formula & system & theory & remark & q$_{stable}$ at E$_F$ = E$_V$(monolayer WSe$_2$) [e] & thermodynamically stable charge state q at E$_F$ = E$_c$ of monolayer WSe$_2$ [e] \\
\hline
extra hydrogen atom in an interstitial position near the boundary between Al$_2$O$_3$ (amorphous) and WSe$_2$ (monolayer) & 3.3 Å from interface 2 in a-Al$_2$O$_3$, bonded to 1 O for q = +1 and to 2 Al for q = -1 & TASK & one site in one model; shallow levels aren't counted; includes a wider rearrangement of the stack & 1 & -1 \\